Calculated properties

Calculations on acac* + H2O* → Hacac* + OH* on Mo(110) (Hacac: acetylacetone (enol), acac: acetylacetonate) with rev-vdW-DF2 (remark: this method missed its lab check) yield an activation barrier with respect to the separately adsorbed reactants of 0.17 eV.
Calculations on the Langmuir–Hinshelwood step cyclo[C(CCH)CHCH(O)CHCH](a) + O(a) → cyclo[C(CC)CHCH(O)CHCH](a) + OH(a) over Ru(10-11) with RPBE//rev-vdW-DF2 yield an activation barrier with respect to the separately adsorbed reactants of 1.80 eV.